formula; symmetry; system; theory; remark; result
quartz (SiO2); P3_221, No. 154; hafnium replacing silicon next to a vacancy on the oxygen sublattice, charge +1, spin 1/2, about C1 symmetry, nucleus: O with 2 Si at 1.59 to 1.65 Å, 1.59 Å from the atom with the most spin; r2SCAN on HSE06 geometries; "this charge is never the stable one; in a test radical the isotropic part was over 25% off the all-electron value"; "isotropic ¹⁷O hyperfine coupling a -60.5 MHz; axial ¹⁷O hyperfine coupling b (A∥ = a + 2b) -12.9 MHz"
freestanding (111)-oriented monoclinic Hf0.5Zr0.5O2 (P21/c) thin film with a thickness of 5 cation layers; -; Hf and Zr in alternate planes, with 4 × (O added as a peroxide) on each face per 49 Å² cell; one-shot HSE06 on r2SCAN+rVV10 orbitals and geometries; "not checked against measurements; the k-mesh can miss a band edge"; "electron affinity (from the bulk band edge, face with the higher vacuum level) 3.68 eV; electron affinity (from the bulk band edge, face with the lower vacuum level) 3.54 eV"
clean InAs(110); -; reaction SiMe3(NMe2) → SiMe3* + NMe2* (dissociative adsorption), 1.57 nm² cell; HSE06-D3(BJ)//r2SCAN+rVV10; not checked against measurements; "adsorption energy before reaction (negative if bound) -1.23 eV; reaction energy (from the separated reactants to the product) -0.59 eV"
interstitial Cl in amorphous In-Zn-O with an In/Zn atomic ratio of 1/5; -; at a site where it rests at charge -1 as a chloride ion, with Cl bonded to Zn at 2.44 Å, Zn at 2.59 Å, In at 2.72 Å, Zn at 2.78 Å, Fermi level at the conduction band minimum, against ½Cl2; DD-PBE0; "a learned potential made the glass; not checked against measurements; one site in one model"; formation energy (charge -1) -0.45 eV
In2O3 in the amorphous state; -; "O atom (bonded to 4 In; 3.00 Å from the defect) at interstitial H (charge +1; as a hydroxyl; nearest metals In at 2.9 Å, In at 2.9 Å, In at 2.9 Å, In at 3.1 Å and In at 3.1 Å)"; r2SCAN; "not checked against measurements; a learned potential made the glass; without the cell's charged background, about 0.2 eV higher per unit of positive charge; with the core hole its sign may differ"; "initial-state O 1s binding-energy shift (relative to its element's mean in the defect-free film) 0.13 eV; initial-state O 1s binding-energy shift (relative to the same atom without the defect) -0.16 eV"
zinc indium gallium oxide (ZnInGaO4); R3m, No. 160; germanium replacing indium, ordered model, charge +1; r2SCAN; -; displacement of Ge from the lattice site 0.00 Å
hydroxylated anatase TiO2(001), with 4.7 terminal OH per nm²; -; "C atom (in C6H19N2Si, which has no bond to the surface; bonded to 3 H and N; C-N 1.46 Å) of reacted SiMe2(NMe2)2 (turned into C6H19N2Si (with H from the slab, with no bond to the surface)), coverage 0.78 per nm²"; r2SCAN on r2SCAN+rVV10 geometries; "the real surface's full reconstruction is left out; other products may be lower"; "Bader charge of C (ground state) 0.36 e; Bader charge of C (with the core hole, counting its charge) -0.76 e; adsorbate's gain of Bader electrons with the core hole (which overstates the charge transfer) 0.06"
CH2N on W(110); -; -; optB88-vdW//rev-vdW-DF2; the same calculation in rev-vdW-DF2 missed its lab check; formation energy (against CH4(g), NH3(g) and H2(g)) -0.30 eV
initially bare monoclinic ZrO2(-111), after replacing 10.5 O per nm² by 2 F each; -; 1.33 nm² cell; HSE06//r2SCAN+rVV10; a rebuilt layer, which a real surface needn't reach; shift of the vacuum level from the unmodified surface (against the potential deep in the slab) 2.18 eV
gas-phase reaction Al(CH3CH(CH2)CH3)2Cl → AlCl + CH3CH(CH3)CH2CH2CH(CH3)CH3; -; -; ωB97M-V//PBE0-D3(BJ) in PySCF; not checked against measurements; reaction enthalpy at 298 K 87.0 kJ/mol
baddeleyite-type HfO2; -; gold replacing hafnium, net spin 1 μB at charge -2 and 0 μB at charge -3; HISS; "it has rearranged away from the named sites; the carrier changes its orbital on the way; one vibration describes it poorly; such barriers missed their lab check, and real ones can be far lower"; "classical capture barrier from the configuration-coordinate curves (electron capture at charge -2) 0.18 eV; Marcus capture barrier (electron capture at charge -2) 0.00 eV"
diamond cubic Si; -; gold at a substitutional site, charge +1, spin 1, about Cs symmetry, nucleus: Si with 3 Si at 2.33 to 2.38 Å and 1 Au at 2.44 Å, 2.44 Å from the atom with the most spin, mean of 2 alike; PBEsol on HSE06 geometries; "the ground state is unsure; the isotropic part lacks core polarization"; "isotropic ²⁹Si hyperfine coupling a -24.0 MHz; axial ²⁹Si hyperfine coupling b (A∥ = a + 2b) -9.80 MHz"